| Crystal | Symmetry | Functional | Result |
|---|---|---|---|
| YFe$_2$CmO$_6$ | Pmc2$_1$ | r2SCAN+U | field gradient Vzz (Y) -7.10 ×10²¹ V/m²; field gradient's asymmetry (Y) 0.46; field gradient Vzz (Fe) 1.22 ×10²¹ V/m²; field gradient's asymmetry (Fe) 0.87 |
| Hf$_3$IrCu$_2$ | P$\bar{3}$m1 | DFT (r2SCAN) | electrons per atom (filled shells, Hf 5d) 3.1; band centre from the Fermi level (filled shells, Hf 5d) -2.77 eV; electrons per atom (filled shells, Ir 5d) 7.9; band centre from the Fermi level (filled shells, Ir 5d) -3.75 eV; electrons per atom (filled shells, Cu 3d) 9.6; band centre from the Fermi level (filled shells, Cu 3d) -3.55 eV |
| Y$_4$AgS$_2$ | Cmcm | DFT (r2SCAN) | colour CIELAB (L*) 68; colour CIELAB (a*) -1; colour CIELAB (b*) 5; colour CIELAB (C*) 5 |
| Ba2InGa3Ge4 | P-4m2 | DFT (r2SCAN) | states at the Fermi level 0.33 per eV per atom |
| Ba$_3$ScTa$_2$O$_9$ | P$\bar{3}$m1 | DFT (r2SCAN) | electrons per atom (filled shells, Ba 5p) 5.9; band centre from the Fermi level (filled shells, Ba 5p) -14.29 eV; electrons per atom (filled shells, Sc 3d) 1.3; band centre from the Fermi level (filled shells, Sc 3d) -5.69 eV; electrons per atom (filled shells, Ta 5d) 2.5; band centre from the Fermi level (filled shells, Ta 5d) -6.68 eV |
| tetragonal HoRu2P2 | I4/mmm | DFT (r2SCAN) | elastic constant (C11) 350 GPa; elastic constant (C12) 137 GPa; elastic constant (C13) 102 GPa; elastic constant (C33) 273 GPa; elastic constant (C44) 95.6 GPa; elastic constant (C66) 158 GPa |
| Ba2S3 | I41md | r2SCAN+rVV10 | mean Bader basin volume (Ba) 26.1 Å³; mean Bader basin volume (S) 30.0 Å³ |
| YScZn$_6$ | P4/mmm | DFT (r2SCAN) | mean Bader basin volume (Y) 15.1 Å³; mean Bader basin volume (Sc) 11.4 Å³; mean Bader basin volume (Zn) 17.8 Å³ |
| TaAl$_2$ | Pnma | DFT (r2SCAN) | interband ε2 (3 eV) 18; interband ε2 (5 eV) 12 |
| BaNpTiO6 | P-31c | DFT (r2SCAN) | theoretical least direct gap 1.91 eV; theoretical band gap with spin-orbit coupling 1.65 eV |
| NaCuScCl6 | C2 | r2SCAN+U | quadrupole coupling size (Cu) 95.3 MHz; highest NQR line (Cu) 47.7 MHz; field gradient Vzz (Sc) 2.11 ×10²¹ V/m²; field gradient's asymmetry (Sc) 0.41; quadrupole coupling size (Sc) 11.2 MHz; highest NQR line (Sc) 2.37 MHz |
| La$_4$FeRu$_3$As$_4$O$_4$ | P$\bar{4}$2m | DFT (r2SCAN) | electrons per atom (filled shells, La 5d) 1.4; band centre from the Fermi level (filled shells, La 5d) -4.33 eV; electrons per atom (filled shells, La 4f) 0.2; band centre from the Fermi level (filled shells, La 4f) -3.49 eV; electrons per atom (filled shells, Fe 3d) 6.8; band centre from the Fermi level (filled shells, Fe 3d) -2.59 eV |
| LaPd$_2$Ge$_2$ | I4/mmm | DFT (r2SCAN) | unscreened plasma energy of free electrons 5.16 eV; least unscreened plasma energy over polarisations 4.50 eV; lowest plasmon 14.18 eV; plasmonic quality −ε1/ε2 at 633 nm 0.09; sunlight absorbed by an opaque piece 44 %; daylight through a 10 nm film 42 % |
| Sb$_3$TeCl$_7$ | Cm | r2SCAN+rVV10 | field gradient Vzz (Te) 14.7 ×10²¹ V/m²; field gradient's asymmetry (Te) 0.45 |
| Y$_2$MgSnC | P4/mmm | DFT (r2SCAN) | interband ε2 (0.5 eV) 17; interband ε2 (0.75 eV) 17; interband ε2 (1 eV) 16; interband ε2 (1.25 eV) 16; interband ε2 (1.5 eV) 14; interband ε2 (2 eV) 16 |
| Mn2O3F | C2 | r2SCAN+U | electrons per atom (filled shells, Mn 3d) 4.8; band centre from the Fermi level (filled shells, Mn 3d) -4.50 eV; electrons per atom (filled shells, O 2p) 5.0; band centre from the Fermi level (filled shells, O 2p) -3.74 eV; electrons per atom (filled shells, F 2p) 5.6; band centre from the Fermi level (filled shells, F 2p) -5.59 eV |
| Ba$_8$Bi$_{10}$O$_{27}$ | R$\bar{3}$ | DFT (r2SCAN) | electrons per atom (filled shells, Ba 5p) 5.9; band centre from the Fermi level (filled shells, Ba 5p) -12.58 eV; electrons per atom (filled shells, Bi 6s) 1.5; band centre from the Fermi level (filled shells, Bi 6s) -9.32 eV; electrons per atom (filled shells, Bi 6p) 1.2; band centre from the Fermi level (filled shells, Bi 6p) -5.01 eV |
| Ba$_3$SrAl$_8$ | R3m | DFT (r2SCAN) | mean Bader basin volume (Ba) 26.4 Å³; mean Bader basin volume (Sr) 20.0 Å³; mean Bader basin volume (Al) 25.3 Å³ |
| RbTcO$_3$ | P$\bar{1}$ | hybrid DFT (HSE06) | sizes of the largest moments within atomic spheres (Tc) 0.46 μB; sizes of the largest moments within atomic spheres (O) 0.13 μB |
| YMg$_3$Cu | Cmmm | DFT (r2SCAN) | electrons per atom (filled shells, Y 4d) 2.6; band centre from the Fermi level (filled shells, Y 4d) -1.37 eV; electrons per atom (filled shells, Cu 3d) 9.8; band centre from the Fermi level (filled shells, Cu 3d) -3.30 eV |
| Hf2AsS2 | R-3m | r2SCAN+rVV10 | electrons per atom (filled shells, Hf 5d) 2.8; electrons per atom (filled shells, As 4s) 1.5; band centre from the Fermi level (filled shells, As 4s) -12.44 eV; electrons per atom (filled shells, As 4p) 3.9; band centre from the Fermi level (filled shells, As 4p) -4.44 eV; electrons per atom (filled shells, S 3p) 4.5 |
| Fe$_4$Ir$_2$AlSi | P$\bar{4}$m2 | DFT (r2SCAN) | reflectance (450 nm) 48 %; reflectance (550 nm) 61 %; reflectance (633 nm) 62 %; reflectance (650 nm) 61 % |
| Sr$_5$V$_3$O$_{13}$ | P6$_3$/m | hybrid DFT (HSE06) | theoretical band gap 3.48 eV |
| K$_3$CeSb$_2$Te$_6$ | C2/m | r2SCAN+rVV10 | nearest neighbours (Sb–Te) 3.09 Å; nearest neighbours (Ce–Te) 3.20 Å; nearest neighbours (K–Te) 3.45 Å |